Calculated properties

- GeLa₂Pd₅ [I4mm, No. 107]: DFT-r2SCAN ω_p 1.29 eV, rms electron group velocity at E_F 3.07 ×10⁵ m/s, ρλ 120 ×10⁻¹⁶ Ω m², minimum plasma frequency 1.22 eV, plasma frequency along the direction where it is highest 1.33 eV, ρλ along the most favorable axis 117 ×10⁻¹⁶ Ω m²
- ErMn₂O₅ [Pbam, No. 55]: r2SCAN+U bulk modulus divided by modulus of rigidity 1.93, longitudinal sound velocity 6.66 km s⁻¹, shear sound velocity 3.68 km s⁻¹, average acoustic velocity 4.10 km s⁻¹, Debye temperature 554 K, κ_L,min 1.6 W/(m·K)
- CoLi₃MnNiO₆ [C2, No. 5]: r2SCAN+U calculated smallest direct band-gap energy E_g,dir 2.27 eV
- Sr2GeTe4 [P21/m]: r2SCAN+rVV10 shifted to the HSE06 gap calculated onset–gap separation (E_onset − E_gap) 0.30 eV, photon energy at which the direct absorption coefficient reaches 10 μm⁻¹ 2.13 eV, linear absorption coefficient (direct transitions, 589 nm) 9.3 per μm, ideal solar cell efficiency η (thickness L = 0.5 μm, direct absorption) 20.2 %